DFT results

## YPdGa4 (space group Cmcm)
r2SCAN results
average QTAIM atomic volume of Y: 15.9 Å³
average QTAIM atomic volume of Pd: 20.1 Å³
average QTAIM atomic volume of Ga: 18.0 Å³

## orthorhombic Rh4RuFe (space group Pmmm)
r2SCAN results
average QTAIM atomic volume of Fe: 10.3 Å³
average QTAIM atomic volume of Ru: 13.4 Å³
average QTAIM atomic volume of Rh: 14.3 Å³